DFT results

r2SCAN meta-GGA predicts that Y2ZrN3 (Immm) has an equilibrium crystal shape (ECS) elongation of 1.01, an ECS flatness of 1.02, an average surface energy of the equilibrium crystal shape of 1.27 J m⁻², an energy of formation for a particle 5 nanometres in size of -1.801 eV per atom and a particle sphericity from the Wulff construction of 0.81. r2SCAN+rVV10 predicts that As2Te2Se (R-3m) has an equilibrium crystal shape (ECS) elongation of 1, an ECS flatness of 1.73, an area fraction of the dominant facet family in the Wulff shape of 39 %, an average surface energy of the equilibrium crystal shape of 0.26 J m⁻², an energy of formation for a particle 5 nanometres in size of 0.011 eV per atom and a particle sphericity from the Wulff construction of 0.88. r2SCAN meta-GGA gives Hf2Zr2C3 (C2/m) an equilibrium crystal shape (ECS) elongation of 1, an ECS flatness of 1.095, an area fraction of the dominant facet family in the Wulff shape of 59 %, an average surface energy of the equilibrium crystal shape of 1.96 J m⁻², an energy of formation for a particle 5 nanometres in size of -0.691 eV per atom and a particle sphericity from the Wulff construction of 0.84. r2SCAN meta-GGA gives Nb5Al2C3 (R-3m) an equilibrium crystal shape (ECS) elongation of 1.2, an ECS flatness of 1, an area fraction of the dominant facet family in the Wulff shape of 44 %, an average surface energy of the equilibrium crystal shape of 2.34 J m⁻², an energy of formation for a particle 5 nanometres in size of -0.361 eV per atom and a particle sphericity from the Wulff construction of 0.93. r2SCAN+rVV10 gives SmRhBi (Pnma) an equilibrium crystal shape (ECS) elongation of 1.11, an ECS flatness of 1.07, an area fraction of the dominant facet family in the Wulff shape of 18 %, an average surface energy of the equilibrium crystal shape of 1.22 J m⁻², an energy of formation for a particle 5 nanometres in size of -0.635 eV per atom and a particle sphericity from the Wulff construction of 0.96. r2SCAN meta-GGA gives Zr2NbSi2 (P4/mbm) an equilibrium crystal shape (ECS) elongation of 1, an ECS flatness of 1.02, an area fraction of the dominant facet family in the Wulff shape of 40 %, an average surface energy of the equilibrium crystal shape of 2.247 J m⁻², an energy of formation for a particle 5 nanometres in size of -0.599 eV per atom and a particle sphericity from the Wulff construction of 0.96. r2SCAN meta-GGA gives orthorhombic CaHfO3 (Pnma) an equilibrium crystal shape (ECS) elongation of 1.04, an ECS flatness of 1.009, an area fraction of the dominant facet family in the Wulff shape of 41 %, an average surface energy of the equilibrium crystal shape of 1.45 J m⁻², an energy of formation for a particle 5 nanometres in size of -3.507 eV per atom and a particle sphericity from the Wulff construction of 0.94. r2SCAN+rVV10 predicts that Pr4C2Br5 (C2/m) has an equilibrium crystal shape (ECS) elongation of 1.93, an ECS flatness of 1.267, an area fraction of the dominant facet family in the Wulff shape of 41 %, an average surface energy of the equilibrium crystal shape of 0.38 J m⁻², an energy of formation for a particle 5 nanometres in size of -1.503 eV per atom and a particle sphericity from the Wulff construction of 0.82. r2SCAN meta-GGA gives CaRhIn (Pnma) an equilibrium crystal shape (ECS) elongation of 1.03, an ECS flatness of 1.068, an area fraction of the dominant facet family in the Wulff shape of 26 %, an average surface energy of the equilibrium crystal shape of 0.98 J m⁻², an energy of formation for a particle 5 nanometres in size of -0.446 eV per atom and a particle sphericity from the Wulff construction of 0.96. r2SCAN+rVV10 gives BaGe3 (P63/mmc) an equilibrium crystal shape (ECS) elongation of 1, an ECS flatness of 1.35, an area fraction of the dominant facet family in the Wulff shape of 43 %, an average surface energy of the equilibrium crystal shape of 0.586 J m⁻², an energy of formation for a particle 5 nanometres in size of -0.299 eV per atom and a particle sphericity from the Wulff construction of 0.95. r2SCAN+rVV10 gives Sc2InSe (P63/mmc) an equilibrium crystal shape (ECS) elongation of 1.6, an ECS flatness of 1, an area fraction of the dominant facet family in the Wulff shape of 50 %, an average surface energy of the equilibrium crystal shape of 1.025 J m⁻², an energy of formation for a particle 5 nanometres in size of -0.965 eV per atom and a particle sphericity from the Wulff construction of 0.92. r2SCAN+rVV10 predicts that defect chalcopyrite ZnGa2Se4 (I-4) has an equilibrium crystal shape (ECS) elongation of 1.05, an ECS flatness of 1, an area fraction of the dominant facet family in the Wulff shape of 45 %, an average surface energy of the equilibrium crystal shape of 0.65 J m⁻², an energy of formation for a particle 5 nanometres in size of -0.638 eV per atom and a particle sphericity from the Wulff construction of 0.95. r2SCAN+rVV10 predicts that La4ThBi5 (I4/m) has an equilibrium crystal shape (ECS) elongation of 1, an ECS flatness of 1.01, an average surface energy of the equilibrium crystal shape of 0.677 J m⁻², an energy of formation for a particle 5 nanometres in size of -0.990 eV per atom and a particle sphericity from the Wulff construction of 0.81. r2SCAN meta-GGA gives Y2Pt3Al5 (Ibam) an equilibrium crystal shape (ECS) elongation of 1.08, an ECS flatness of 1.06, an area fraction of the dominant facet family in the Wulff shape of 23 %, an average surface energy of the equilibrium crystal shape of 1.526 J m⁻², an energy of formation for a particle 5 nanometres in size of -0.860 eV per atom and a particle sphericity from the Wulff construction of 0.96. r2SCAN+rVV10 predicts that CrZrTe4 (P2/m) has an equilibrium crystal shape (ECS) elongation of 1.03, an ECS flatness of 2.9, an area fraction of the dominant facet family in the Wulff shape of 51 %, an average surface energy of the equilibrium crystal shape of 0.38 J m⁻², an energy of formation for a particle 5 nanometres in size of -0.575 eV per atom and a particle sphericity from the Wulff construction of 0.78. r2SCAN meta-GGA predicts that perovskite SrUO3 has an equilibrium crystal shape (ECS) elongation of 1.001, an ECS flatness of 1, an average surface energy of the equilibrium crystal shape of 0.78 J m⁻² and an energy of formation for a particle 5 nanometres in size of -3.314 eV per atom. r2SCAN meta-GGA predicts that ScTi4N5 (Immm) has an equilibrium crystal shape (ECS) elongation of 1, an ECS flatness of 1.01, an average surface energy of the equilibrium crystal shape of 1.46 J m⁻², an energy of formation for a particle 5 nanometres in size of -1.846 eV per atom and a particle sphericity from the Wulff construction of 0.81. r2SCAN meta-GGA gives Y2RuAg (P4/mmm) an equilibrium crystal shape (ECS) elongation of 1, an ECS flatness of 1.25, an area fraction of the dominant facet family in the Wulff shape of 29 %, an average surface energy of the equilibrium crystal shape of 1.23 J m⁻², an energy of formation for a particle 5 nanometres in size of -0.186 eV per atom and a particle sphericity from the Wulff construction of 0.95. r2SCAN+rVV10 gives InGeTe2 (R-3m) an equilibrium crystal shape (ECS) elongation of 1, an ECS flatness of 1.039, an area fraction of the dominant facet family in the Wulff shape of 21 %, an average surface energy of the equilibrium crystal shape of 0.39 J m⁻², an energy of formation for a particle 5 nanometres in size of -0.109 eV per atom and a particle sphericity from the Wulff construction of 0.97. r2SCAN meta-GGA predicts that ordered Ga0.75Al0.25N (Pm) has an equilibrium crystal shape (ECS) elongation of 1.37, an ECS flatness of 1.04 and an area fraction of the dominant facet family in the Wulff shape of 26 %. r2SCAN+rVV10 gives Y6SbS4 (Cmcm) an equilibrium crystal shape (ECS) elongation of 1.08, an ECS flatness of 1.04, an area fraction of the dominant facet family in the Wulff shape of 47 %, an average surface energy of the equilibrium crystal shape of 1.03 J m⁻², an energy of formation for a particle 5 nanometres in size of -1.747 eV per atom and a particle sphericity from the Wulff construction of 0.90. r2SCAN meta-GGA gives DyAlO3 (Pnma) an equilibrium crystal shape (ECS) elongation of 1.07, an ECS flatness of 1.01, an area fraction of the dominant facet family in the Wulff shape of 52 %, an average surface energy of the equilibrium crystal shape of 1.73 J m⁻², an energy of formation for a particle 5 nanometres in size of -3.531 eV per atom and a particle sphericity from the Wulff construction of 0.938. r2SCAN+rVV10 predicts that BaGe4O9 (P321) has an equilibrium crystal shape (ECS) elongation of 1, an ECS flatness of 1.47, an area fraction of the dominant facet family in the Wulff shape of 87 %, an average surface energy of the equilibrium crystal shape of 1.12 J m⁻², an energy of formation for a particle 5 nanometres in size of -2.029 eV per atom and a particle sphericity from the Wulff construction of 0.88. r2SCAN+rVV10 gives HgNi2Se3 (P-3m1) (remark: with most of the surface rearranged) an equilibrium crystal shape (ECS) elongation of 1, an ECS flatness of 1.878, an area fraction of the dominant facet family in the Wulff shape of 35 %, an average surface energy of the equilibrium crystal shape of 0.73 J m⁻², an energy of formation for a particle 5 nanometres in size of -0.236 eV per atom and a particle sphericity from the Wulff construction of 0.88. r2SCAN+rVV10 gives AgGaI4 (I-4) an equilibrium crystal shape (ECS) elongation of 1.114, an ECS flatness of 1, an average surface energy of the equilibrium crystal shape of 0.19 J m⁻², an energy of formation for a particle 5 nanometres in size of -0.420 eV per atom and a particle sphericity from the Wulff construction of 0.94. r2SCAN meta-GGA gives cubic antiperovskite Ca3GeO an equilibrium crystal shape (ECS) elongation of 1, an ECS flatness of 1, an area fraction of the dominant facet family in the Wulff shape of 94 %, an average surface energy of the equilibrium crystal shape of 0.856 J m⁻², an energy of formation for a particle 5 nanometres in size of -1.596 eV per atom and a particle sphericity from the Wulff construction of 0.92. r2SCAN meta-GGA predicts that ScHfN2 (R-3m) has an equilibrium crystal shape (ECS) elongation of 1, an ECS flatness of 1, an area fraction of the dominant facet family in the Wulff shape of 100 %, an average surface energy of the equilibrium crystal shape of 1.565 J m⁻², an energy of formation for a particle 5 nanometres in size of -1.962 eV per atom and a particle sphericity from the Wulff construction of 0.81. r2SCAN meta-GGA gives Rb3Nb(O2)4 (I-42m) an equilibrium crystal shape (ECS) elongation of 1, an ECS flatness of 1.1, an area fraction of the dominant facet family in the Wulff shape of 56 %, an average surface energy of the equilibrium crystal shape of 0.35 J m⁻², an energy of formation for a particle 5 nanometres in size of -1.482 eV per atom and a particle sphericity from the Wulff construction of 0.94. r2SCAN meta-GGA gives Al2IrO6 (P42/mnm) an equilibrium crystal shape (ECS) elongation of 1.81, an ECS flatness of 1, an average surface energy of the equilibrium crystal shape of 1.25 J m⁻², an energy of formation for a particle 5 nanometres in size of -2.027 eV per atom and an area fraction of {001} facets in the Wulff shape of 0.6 %. r2SCAN+rVV10 gives BiAlTeO6 (P312) an equilibrium crystal shape (ECS) elongation of 1, an ECS flatness of 1.2, an area fraction of the dominant facet family in the Wulff shape of 34 %, an average surface energy of the equilibrium crystal shape of 1.20 J m⁻², an energy of formation for a particle 5 nanometres in size of -1.781 eV per atom and a particle sphericity from the Wulff construction of 0.942. r2SCAN meta-GGA gives Zr2GaC MAX phase an equilibrium crystal shape (ECS) elongation of 1.2, an ECS flatness of 1, an area fraction of the dominant facet family in the Wulff shape of 41 %, an average surface energy of the equilibrium crystal shape of 1.88 J m⁻², an energy of formation for a particle 5 nanometres in size of -0.576 eV per atom and a particle sphericity from the Wulff construction of 0.94. r2SCAN meta-GGA predicts that Y3MnB7 (Cmcm) has an equilibrium crystal shape (ECS) elongation of 1.03, an ECS flatness of 1.067, an area fraction of the dominant facet family in the Wulff shape of 38 %, an average surface energy of the equilibrium crystal shape of 2.01 J m⁻², an energy of formation for a particle 5 nanometres in size of -0.446 eV per atom and a particle sphericity from the Wulff construction of 0.95.